With HSE06, we obtain for the (1 0 0) surface plane of tetragonal Ga4GeSb2Te (#121) (d_slab = 15.1 Å) an ionization energy of 4.5 eV. Calculations on the (001) surface of MgS2 (Pa-3) (6.1 Å film) with PBEsol yield an ionization energy of 5.7 eV. With HSE06, we obtain for the (0 0 1) surface plane of monoclinic Sr2SnS3 (#15) (d_slab = 4.0 Å) an ionization energy of 4.1 eV. With r²SCAN, we obtain for the (11-20) surface of BeCd2ZnS4 (R3m) (7.7 Å film) an ionization energy of 6.3 eV. Calculations on a 2D slab of TaGaOCl4 with r²SCAN yield an ionization energy of 7.2 eV. With BEEF-vdW, we obtain for the (1 0 0) surface plane of tetragonal Ba2HfS2Se2 (#139) (d_slab = 12.3 Å) an ionization energy of 4.6 eV. With MS-B86bl, we obtain for the (0 0 1) surface plane of cubic CaMnF6 (#225) (d_slab = 12.1 Å) an ionization energy of 8.3 eV. Calculations on the (0 0 1) surface plane of orthorhombic Sn4OF6 (#19) (d_slab = 8.0 Å) with LAK yield an ionization energy of 6.0 eV. With vdW-DF-cx, we obtain for the (1 1 0) surface plane of cubic KHgTlTe (#216) (d_slab = 5.7 Å) (remark: doubtful: the cells may differ in a second way, such as a distortion that only some of them made, so their differences needn't come from the stated change) an ionization energy of 3.2 eV. With PBEsol, we obtain for the (11-20) surface plane of trigonal CdZn2S2Te (#156) (d_slab = 10.2 Å) an ionization energy of 5.4 eV. With HSE06, we obtain for the (1 1 0) surface plane of tetragonal MoGaO4 (#109) (d_slab = 6.9 Å) an ionization energy of 6.2 eV. With HSE06, we obtain for the (10-11) surface plane of rhombohedral potassium trifluorostannate(II) (#148) (d_slab = 5.3 Å) an ionization energy of 6.0 eV. Calculations on the (11-20) surface plane of hexagonal LiBaP (#194) (d_slab = 6.7 Å) with PBEsol yield an ionization energy of 3.0 eV. With HSE06, we obtain for the (1 1 0) surface plane of cotunnite (lead chloride) (#62) (d_slab = 5.4 Å) an ionization energy of 7.5 eV. Calculations on the (0 0 1) surface plane of monoclinic Ba2TaN3 (#15) (d_slab = 13.2 Å) with r²SCAN yield an ionization energy of 3.6 eV. With HSE06, we obtain for the (11-20) surface plane of rhombohedral MgHg2ZnTe4 (#160) (d_slab = 9.0 Å) an ionization energy of 5.6 eV. With r2SCAN+D3(BJ)+SOC, we obtain for a 2D slab of rhombohedral HfZrSnS6 (#146) (number of layers: 2) an ionization energy of 6.9 eV. With BEEF-vdW, we obtain for the (1 1 0) surface plane of orthorhombic GaAlAsSb (#26) (d_slab = 14.4 Å) an ionization energy of 5.0 eV. Calculations on the (0 1 0) surface plane of orthorhombic AuGaSe2 (#33) (d_slab = 8.5 Å) with PBEsol yield an ionization energy of 5.5 eV. Calculations on the (0 0 1) surface plane of pseudobrookite-type Sc2TiO5 (d_slab = 10.0 Å) with HSE06 yield an ionization energy of 8.4 eV. With r²SCAN, we obtain for the (11-20) surface plane of rhombohedral potassium lanthanum sulfide (#166) (d_slab = 4.2 Å) an ionization energy of 5.0 eV. Calculations on the (0 1 0) surface plane of monoclinic Cd5SSe2Te2 (#8) (d_slab = 6.6 Å) with r²SCAN yield an ionization energy of 5.7 eV. With TASK, we obtain for the (0 1 0) surface plane of monoclinic CsRbIn2O2 (#8) (d_slab = 7.1 Å) (remark: doubtful: the cells may differ in a second way, such as a distortion that only some of them made, so their differences needn't come from the stated change) an ionization energy of 3.2 eV. Calculations on the (1 0 0) surface plane of tetragonal In2AlPSb2 (#119) (d_slab = 8.8 Å) with r2SCAN+D4 yield an ionization energy of 4.9 eV. With N12, we obtain for the (11-20) surface of HgZn3Se4 (P3m1) (8.1 Å film) an ionization energy of 5.5 eV. With LDA, we obtain for the (100) surface of In3P2As (Pmn21) (8.4 Å film) an ionization energy of 5.2 eV. Calculations on a 2D slab of hexagonal molybdenum ditelluride (#187) (number of layers: 3) with LDA (remark: doubtful) yield an ionization energy of 5.0 eV. When MoTe2 (P63/mmc) is measured, the ionisation energy is 4.9 eV ((0001) face, photoemission). Calculations on the (0 1 0) surface plane of triclinic InGa3PAs3 (#1) (d_slab = 4.0 Å) with PBEsol yield an ionization energy of 5.3 eV. Calculations on the (010) surface of Na3BrI2 (Immm) (9.4 Å film) with TASK yield an ionization energy of 6.1 eV. With mTASK, we obtain for the (010) surface of BeZnS2 (Pmc21) (18.8 Å film) an ionization energy of 6.2 eV. With SOGGA, we obtain for the (11-20) surface plane of rhombohedral Ca4N2ClI (#166) (d_slab = 7.4 Å) an ionization energy of 3.3 eV. With r2SCAN+D3(BJ), we obtain for a sheet of Nb2Sn3S7Se3 (Cm) (2 layers) an ionization energy of 5.7 eV.